Calculated properties

According to a fit to the RPA's screening (on r²SCAN's bands), AcAlO3 (Pm-3m) has an inverse screening length of 1.52 Å⁻¹.